Simulation summary

With PBE, we obtain for α-PdBi2 [C2/m] a shortest distance between two atoms of 2.883 Å. With PBE, we obtain for CaV2O6 [C2/m] a shortest distance between two atoms of 1.640 Å.